| formula | symmetry | system | theory | remark | result |
|---|---|---|---|---|---|
| reaction Al(CH3CH(CH2)CH3)2(iPr-amd)* → Al(CH3CH(CH2)CH3)2* + iPr-amd* on Al/Co-terminated CoAl(110) | - | iPr-amd: N,N'-diisopropylacetamidinate | rev-vdW-DF2 | this method puts whole depositions too far uphill | reaction energy (each species adsorbed separately) -0.74 eV |
| aqueous-phase cleavage of the Si(OH)F-Si backbond by HF on an edge of the H-capped Si10 cage model of Si(100) | - | 1 M etchant, 3 more waters treated explicitly, associative channel | ωB97M-V/C-PCM//B3LYP-D4 | this method missed its lab check; in ωB97M-V/SMD it lies below a neighboring minimum, so is no barrier from that side | Gibbs energy of the third transition state relative to the separated reactants (2 H transfers, 25 °C) 52.5 kJ/mol |
| amorphous SiO2 with 4.1 OH per 100 Å² of surface | - | reaction O-H* + MoCp2H2 → O-MoH2(C5H5)* + CpH (MoCp2H2 = bis(cyclopentadienyl)dihydridomolybdenum), surface cell area 1.45 nm² | rev-vdW-DF2//r²SCAN+rVV10 | r2SCAN+rVV10 missed its lab check on barriers; one patch of a glass that a learned potential made; the adsorbed and transition states count from slightly different forms of the surface; the reference surface relaxed to a lower form; the slab has a lower form | activation barrier (from the adsorbed state) 1.17 eV |
| SrNi2Sb2 | I4/mmm, No. 139 | relaxed using the r2SCAN functional | r²SCAN + SOC | - | ballistic conductance per area (across the (001) plane) 0.544 ×10¹⁵ S/m²; ballistic conductance per area (across the (100) plane) 0.495 ×10¹⁵ S/m²; ballistic conductance per area (across the (110) plane) 0.484 ×10¹⁵ S/m²; ballistic conductance per area (across the (101) plane) 0.511 ×10¹⁵ S/m²; ballistic conductance per area (across the (111) plane) 0.495 ×10¹⁵ S/m² |
| amorphous HfO2 with 6.7 OH per nm² | - | C atom (bonded to 3 H and Si; one of 3 alike) of intact adsorbed SiMe3(OEt), coverage 0.84 per nm² | r²SCAN on r²SCAN+rVV10 geometries | one small patch, and a learned potential made the glass | Bader charge of C (ground state) -0.73 e; Bader charge of C (with the core hole, counting its charge) -1.43 e; adsorbate's gain of Bader electrons with the core hole (which overstates the charge transfer) 0.09; range of the initial-state C 1s shifts over the like atoms (highest less lowest) 0.41 eV |
| anatase TiO2 with 1 Be for Ti and 1 interstitial Be in 16 formula units | - | lowest arrangement found, stress-free, space group P1, the ideal anatase cell's axes a ≤ b | PBEsol | not checked against measurements; the cell is polar, so this may be a frozen ferroelectric's response; includes local shifts around the defects | ionic polarization from formal charges 12.3 μC/cm² |
| Ir(111) with adsorbed SiCl2(CH3)2 | - | - | rev-vdW-DF2 | - | zero-point energy change on adsorption 0 eV; net Bader charge on the adsorbate 0.08 e; work function change on adsorption (one adsorbate per 1.03 nm²) -0.63 eV; highest harmonic wavenumber of the adsorbate 3033 cm-1 |
| C2H5(ads) on IrAl(110), mixed Al–Ir termination | - | supercell area of 1.02 nm² | optB88-vdW//rev-vdW-DF2 | not checked against measurements; a forced packing, past saturation | mean formation energy per adsorbate (9.8 per nm², against CH4(g) and H2(g)) 2.03 eV |
| the aqueous oxidation of the Si-Ge bond of SiH3-GeH3 (a cluster model of SiGe) by H2O2 | - | 3 further explicit waters, etchant at 1 mol/L, multistep oxidation | r²SCAN-D4/SMD//B3LYP-D4 | this method missed its lab check; in ωB97M-V/SMD it lies below a neighboring minimum, so is no barrier from that side | Gibbs energy of the first transition state relative to the separated reactants (Si-O forms and 2 H transfers, 25 °C) 81.4 kJ/mol |
| P21/c monoclinic phase of HfO2 with Ce dopants occupying 6.25% of cation sites | - | εxx = εyy = +2% referred to the polar phase's (111) plane, this phase's own lowest-energy orientation, one SQS realization, Hf30Ce2O64 | r2SCAN | not checked against measurements | calculated band gap (counting any defect levels) 2.6 eV |
| Mo on Ta's site in amorphous Ni50Ta50 | - | mean over sites | PBEsol on r²SCAN geometries | not checked against measurements; a learned potential made the glass; only 2 sites gave a value | substitution energy (against bulk Mo and bulk Ta) 0.07 eV |
| gaseous RhCp(CO)(OH2)⁺ | - | doublet, cation of: aqua(carbonyl)(cyclopentadienyl)rhodium | ωB97X-D3(BJ) | - | shortest Rh-C distance (center to ligand) 1.942 Å; longest Rh-C distance (center to ligand) 2.248 Å; Rh-O distance (center to ligand) 2.154 Å; C-Rh-Cp angle 128 degrees; C-Rh-O angle 97 degrees; Cp-Rh-O angle 135 degrees |
| chromium–silver neutral-atom pair in isolation | - | lowest electronic state found, classical scattering, repulsive part of the potential, vs. center-of-mass energy | scalar-relativistic LDA | not checked against measurements | momentum-transfer cross section (at 100 eV) 4.02 Å²; momentum-transfer cross section (at 300 eV) 2.49 Å²; momentum-transfer cross section (at 1000 eV) 1.38 Å²; momentum-transfer cross section (at 3000 eV) 0.730 Å² |
| gaseous Fe(CO)(NO)2⁻ | - | doublet, anion of: carbonyldinitrosyliron | ωB97X-D3(BJ) | - | Fe-C distance 1.854 Å; Fe-N distance (center to ligand) 1.742 Å; smallest C-Fe-N angle 114 degrees; largest C-Fe-N angle 115 degrees; N-Fe-N angle 131 degrees |
| two adjacent Se vacancies across the layer in suspended single-layer 1T-ZrSe2 | - | - | rev-vdW-DF2 | a shallow level, mostly set by the cell's size; depends on the cell's size; the same atoms are lower as another defect; its spin or shape changed in this method; such values missed their lab check | transition level above valence band (+1/0) 0.38 eV; transition level below conduction band (+1/0) 0.08 eV; transition level relative to the vacuum level (+1/0) -5.38 eV |
| La3TiSb5 | P63/mcm, No. 193 | relaxed using the r2SCAN functional | r²SCAN + SOC + Boltzmann transport with a constant relaxation time | the same calculation in r2SCAN missed its lab check on Hall coefficients for a constant mean free path; without dispersion, so weakly bound layers or chains may lie too far apart; the mean Hall coefficient's sign depends on the scattering that is assumed; so anisotropic that a polycrystal's value can lie far from the mean | ordinary weak-field Hall coefficient at 295 K (negative if electron-like) (field along a) 7.86 ×10⁻¹⁰ m³/C; ordinary weak-field Hall coefficient at 295 K (negative if electron-like) (field along c) -14.9 ×10⁻¹⁰ m³/C; ordinary weak-field Hall coefficient at 295 K (negative if electron-like) (averaged over directions) 0.274 ×10⁻¹⁰ m³/C |
| InGaZnO4 quenched into the amorphous state at 270 K ps⁻¹ | - | Ga atom (bonded to 5 O; to 4 O without the defect; 3.26 Å from the defect) at an O vacancy holding one H (charge +1; as H on metal; the missing O was bonded to 2 In, 1 Ga and 1 Zn; nearest metals In at 2.0 Å, Zn at 2.2 Å, In at 2.8 Å, Ga at 3.3 Å and Ga at 3.5 Å) | r2SCAN | not checked against measurements; a learned potential made the glass; includes a lasting rearrangement of the glass; without the cell's charged background, about 0.2 eV higher per unit of positive charge; with the core hole its sign may differ | initial-state Ga 1s binding-energy shift (relative to its element's mean in the defect-free film) 0.16 eV; initial-state Ga 1s binding-energy shift (relative to the same atom without the defect) -0.07 eV |
| non-crystalline HfF4 | - | reaction Hf(hfac)3* + F* + Hhfac(g) → Hf(hfac)4* + HF(g) at a top Hf atom (originally bonded to 6 F), 1.39 nm² supercell | rev-vdW-DF2//r²SCAN+rVV10 | not checked against measurements; a state may be metastable; crowded by its periodic images; includes a rearrangement of the surface; one site of one small amorphous model | reaction energy of the ligand's uptake 0.37 eV |
| YAG (Y3Al5O12) | Ia-3d | W on Y's site | r2SCAN | the spin is unsure | local moment on the W atom (charge +1, in its PAW sphere) 1.75 μB; local moment on the W atom (charge 0, in its PAW sphere) 0.90 μB |
| 8-formula-unit SrTiO3 perovskite supercell with 1 Zn substituted for Ti and 2 La for Sr | - | lowest-energy configuration found, zero stress, space group P1 | DD-PBE0 on r²SCAN+rVV10 geometries | not checked against measurements | calculated band gap 3.2 eV |
| MgF2(110) facet | - | reaction Mg* + 2 F* + HCOOH(g) → Mg vacancy + MgF(HCOO)(g) + HF(g) at a top Mg atom (originally bonded to 5 F), 1.58 nm² supercell | r²SCAN+rVV10 | this method missed its lab check on which materials etch | overall reaction energy per atom removed 5.76 eV |
| an O vacancy with added H near the interface of amorphous SiO2 on amorphous InGaZnO4 | - | 1.3 Å into the amorphous InGaZnO4 from interface 1 | r2SCAN | one site in one model; a lower structure may be missing; the passivant doesn't stay bonded at the defect; includes a wider rearrangement of the stack; not checked against measurements | binding energy (positive if bound) relative to interstitial H 6.0 Å into the amorphous InGaZnO4 (Fermi level at the VBM of amorphous InGaZnO4) 0.06 eV; binding energy (positive if bound) relative to interstitial H 6.0 Å into the amorphous InGaZnO4 (Fermi level at mid-gap of amorphous InGaZnO4) 0.06 eV; binding energy (positive if bound) relative to interstitial H 6.0 Å into the amorphous InGaZnO4 (Fermi level at the CBM of amorphous InGaZnO4) 0.06 eV |
| MoSi2 (molybdenum disilicide) | I4/mmm, No. 139 | B at an interstitial site (B_i) | PBEsol | not checked against measurements; may not be converged with the cell's size | formation energy relative to that of B's most stable site (extreme Mo-rich limit, where a native defect costs no energy) 2.17 eV; formation energy relative to that of B's most stable site (extreme Si-rich limit, where a native defect costs no energy) 0.00 eV; formation energy relative to that of B's most stable site (chemical potentials midway between their two extremes) 0.73 eV |
| an adlayer of NH3 on Si-terminated IrSi(011) (axes b < a < c) | - | 1.57 nm² cell | harmonic free energies on r²SCAN+rVV10//rev-vdW-DF2 | not checked against measurements; rough, and ignores reactions | equilibrium coverage (200 °C, under 10 Pa of NH3) 2.5 per nm²; equilibrium coverage (300 °C, under 10 Pa of NH3) 0.6 per nm²; equilibrium coverage (400 °C, under 10 Pa of NH3) 0.0 per nm² |
| Si_Ni antisite 3.3 Å below the Ni/Si-terminated NiSi(010) surface | - | crystal axes b, a, c in order of increasing length | rev-vdW-DF2 | this method missed its lab check on pure metals | substitution energy (Si taken from solid Si, Ni returned to ferromagnetic solid Ni) 2.52 eV; segregation energy (from the like site 5.0 Å deep, negative if this site is favored) -0.07 eV |
| Ti at the coincidence interface of Cu(111) with Ta-terminated WC-type TaN(0001) | - | one solute atom per 0.66 nm², matched at 4:3 surface cells, rotated by 30°, TaN strained by -0.6% and -0.6% | r2SCAN | this method missed its lab check; an idealized interface, with no sites tried inside the TaN; the host has moments that may be an artifact; the conductor would break within itself first | Rice-Wang change in the work of separation per solute atom (negative if embrittling) (solute on the Cu fracture surface) 0.30 eV; change in the work of separation per area (solute on the Cu fracture surface) 0.07 J/m² |
| Zr(NMe2)4 adsorbed on bare NiAl(110) | - | molecular adsorption, coverage 1.08 nm⁻² | r²SCAN+rVV10 | - | shortest bond from adsorbate Zr to surface Ni 2.70 Å; shortest bond from adsorbate N to surface Al 1.98 Å; largest change in Zr-N bond length on adsorption 0.312 Å; largest change in C-N bond length on adsorption 0.032 Å |
| 2H-molybdenum diselenide | P63/mmc, No. 194 | Re substituting for Mo (ReMo), μi = μi(pure element) for every species | rev-vdW-DF2 with HSE06 band edges | not checked against measurements | formation energy with Fermi level in mid gap 1.43 eV; most stable charge with Fermi level in mid gap 1 e |
| gaseous Cu(OH)⁻ | - | doublet, anion of: hydroxocopper | ωB97X-D3(BJ) | - | harmonic wavenumber (mode 1 of 3 in ascending order) 482 cm-1; harmonic wavenumber (mode 2 of 3 in ascending order) 624 cm-1; harmonic wavenumber (mode 3 of 3 in ascending order) 3849 cm-1 |
| aqueous-phase ligand substitution step [Fe(NH3)(H2O)5]²⁺ + NH3 ⇄ [Fe(NH3)2(H2O)4]²⁺ + H2O | - | - | r²SCAN-D4/SMD//B3LYP-D4 with no outer waters | the same calculation in ωB97M-V/SMD missed its lab check; the method's mean absolute error on like measurements is 8.8 log units | log10 of the binding constant at 25 °C 3.4 |
| aqueous reaction of [VO2F2]⁻ with H2O to give [VO2F2(OH)]²⁻ and H⁺ | - | - | r²SCAN-D4/SMD//B3LYP-D4 with no outer waters and a literature proton hydration energy | the same calculation in ωB97M-V/SMD missed its lab check; the method's mean absolute error on like measurements is 4.0 log units | pKa at 25 °C 15.4 |
| a free-standing (111) film of 3 cation layers cut from monoclinic (P21/c) ZrO2 | - | bare | r²SCAN+rVV10 | not checked against measurements | mean bond length of O bound to 2 cations (at the surface) 2.01 Å; mean Bader charge of O bound to 2 cations (at the surface) -1.26 e; mean bond length of O bound to 3 cations (at the surface) 2.16 Å; mean Bader charge of O bound to 3 cations (at the surface) -1.34 e; mean bond length of O bound to 4 cations (at the surface) 2.22 Å; mean Bader charge of O bound to 4 cations (at the surface) -1.35 e |